Computed values

Calculations on a sheet of WMoTe4 (+0.5% biaxial strain in its plane) with DFT-r2SCAN yield an ionization potential of 4.92 eV.
With r2SCAN+D4, we obtain for a nanosheet of Sb2Te3 (+4% uniaxial strain in its plane, at right angles to a shortest lattice vector) an ionization potential of 4.88 eV.
Calculations on a nanosheet of BiSbSeTe2 with DFT-PBEsol (remark: doubtful) yield an ionization potential of 5.54 eV.
With DFT-HSE06, we obtain for a nanosheet of molybdenum telluride (MoTe2) an ionization potential of 5.19 eV.
With DFT-r2SCAN, we obtain for a sheet of PtO2 an ionization potential of 7.32 eV.
Calculations on a sheet of MgSn3O4 with LAK (remark: doubtful) yield an ionization potential of 5.61 eV.
With HSE06+D3(BJ), we obtain for a nanosheet of GeI4Sn (+1.5% biaxial strain in its plane) an ionization potential of 6.41 eV.
Calculations on a nanosheet of CdH2O2 (+1% biaxial strain in its plane) with PBEsol+SOC yield an ionization potential of 4.34 eV.
With DFT (LDA), we obtain for a nanosheet of mercury chloride (HgCl2) an ionization potential of 7.68 eV.
Calculations on a nanosheet of Bi4GeSnTe8 with DFT-PBEsol (remark: doubtful: the k-points may have missed a band edge, or a crossing of bands) yield an ionization potential of 5.10 eV.
With DFT-r2SCAN, we obtain for a nanosheet of Ge4SSeTe2 (remark: doubtful) an ionization potential of 4.64 eV.
With LAK, we obtain for a nanosheet of BiSb5Se9 an ionization potential of 5.54 eV.
Calculations on a nanosheet of C (+4.8% uniaxial strain in its plane, at right angles to a shortest lattice vector) with SCAN yield an ionization potential of 4.40 eV.
Calculations on a nanosheet of Mg2OSe6Sn with DFT-PBE (remark: doubtful) yield an ionization potential of 6.09 eV.
With DFT-r2SCAN, we obtain for a nanosheet of hafnium zirconium sulfide (HfZrS4) (+2.4% uniaxial strain along a shortest lattice vector) an ionization potential of 6.77 eV.
With DFT-PBEsol, we obtain for a nanosheet of SeTeW (+2.4% biaxial strain in its plane) an ionization potential of 4.93 eV.
Calculations on a sheet of GeSb2Te4 with PBE0@PBE (remark: doubtful) yield an ionization potential of 5.00 eV.
Calculations on a nanosheet of tin platinum sulfide (SnPtS4) (+2% biaxial strain in its plane) with DFT-PBE yield an ionization potential of 6.23 eV.
With revPBE, we obtain for a sheet of MoS2 (-1.6% biaxial strain in its plane) an ionization potential of 5.74 eV.
Calculations on a nanosheet of Hf3SSe5 with HSE06@PBE yield an ionization potential of 6.13 eV.
With RPBE, we obtain for a sheet of GeBi2S2Te2 (+1% biaxial strain in its plane) (remark: doubtful) an ionization potential of 5.25 eV.
With HSEsol, we obtain for a sheet of InI (-1.6% biaxial strain in its plane) an ionization potential of 5.01 eV.
With LAK, we obtain for a nanosheet of bismuth selenide (Bi2Se3) an ionization potential of 6.33 eV.
Calculations on a nanosheet of SSeZr (+0.5% biaxial strain in its plane) with DFT-PBE (remark: doubtful) yield an ionization potential of 5.99 eV.
With DFT-PBE, we obtain for a nanosheet of tin sulfide (SnS2) an ionization potential of 6.31 eV.
Calculations on a nanosheet of Ge2S5Sb2 with WC yield an ionization potential of 5.53 eV.
With RPBE, we obtain for a nanosheet of Ga2In2SSe3 (+1.5% biaxial strain in its plane) (remark: doubtful) an ionization potential of 5.55 eV.
With HSE06@PBE, we obtain for a nanosheet of indium gallium selenide (InGaSe2) (+1% uniaxial strain along a shortest lattice vector) (remark: doubtful) an ionization potential of 6.47 eV.
Calculations on a nanosheet of tungsten molybdenum sulfide (WMo2S6) (+0.8% biaxial strain in its plane) with rev-vdW-DF2 yield an ionization potential of 5.82 eV.
Calculations on a nanosheet of CaH4MgO4 (on the lattice of CaH4CdO4) with optB88-vdW yield an ionization potential of 5.06 eV.
Calculations on a nanosheet of AsGaP2 (+1.5% uniaxial strain along a shortest lattice vector) with WC (remark: doubtful) yield an ionization potential of 5.64 eV.
Calculations on a nanosheet of BrMoTe4 (-1% uniaxial strain in its plane, at right angles to a shortest lattice vector) with HSE06@PBE yield an ionization potential of 5.38 eV.